{"compound": "monoclinic Co1 Fe2 Pt3", "space_group": "P2/m, no. 10", "method": "DFT (r2SCAN)", "magnetic moment [μB per atom]": 1.62}
{"compound": "RbCdBiBr5Cl", "space_group": "P1", "method": "DD-r2SCANH", "computed band gap [eV]": 5.64}
{"compound": "(001) monoclinic Ge1 O6 Si2 surface", "space_group": "C2/c, no. 15", "system": "9.0-Å-thick slab", "method": "vdW-DF3-opt1", "electron affinity [eV]": 6.01}
{"compound": "orthorhombic Ni1 Si3 Zr2", "space_group": "Fmmm, no. 69", "system": "neutral V_Si center (site 2 of 2), 24-atom simulation cell", "method": "hybrid DFT (HSE06)", "density of states within about 0.4 eV of the Fermi level [states/eV per atom]": 0.352}
{"compound": "(110) orthorhombic Ge1 Rh1 Y1 surface", "space_group": "Pnma, no. 62", "system": "5.4-Å-thick slab", "method": "DFT (PBEsol)", "work function [eV]": 3.59}
{"compound": "(100) monoclinic Cr3 Rh7 surface", "space_group": "C2/m, no. 12", "system": "13.2-Å-thick slab", "method": "DFT (PBEsol)", "remark": "not the ground state", "magnetic moment [μB per atom]": 0.48}
{"compound": "Cu2SiS3", "system": "(010) film, about 11 Å thick (on the ordered crystal's own axes), with Te for the outermost S", "method": "rev-vdW-DF2", "density of states within about 0.2 eV of the Fermi level [states/eV per atom]": 0.165}
{"compound": "SrCa2Al", "space_group": "P4/mmm", "system": "neutral Sr vacancy, 32-atom cell, from the pure elements", "method": "BEEF-vdW", "remark": "doubtful: it includes the strain energy of another functional's geometry", "formation energy [eV]": 0.68}
{"compound": "tetragonal Ca5 Ga1 Zn4", "space_group": "P4/mmm, no. 123", "method": "PET-OMat-S (machine-learned potential)", "lowest optical phonon at the zone centre (negative if imaginary) [cm⁻¹]": 49.16}
{"compound": "NiCu6", "space_group": "C2/m", "method": "MEAM (force field)", "lowest optical phonon at the zone centre (negative if imaginary) [cm⁻¹]": 106.9}
{"compound": "BaPdZn2", "space_group": "Cmcm", "system": "Pt substituting for Pd, 1 in 8", "method": "SevenNet-0 (machine-learned potential)", "remark": "doubtful: it relaxed to a cell whose proportions differ from the given one's by over 8%", "substitution energy [eV]": -0.40}
{"compound": "Al2AsSb", "space_group": "R-3m", "system": "(010) surface, 7.6 Å film", "method": "BEEF-vdW", "work function [eV]": 4.81}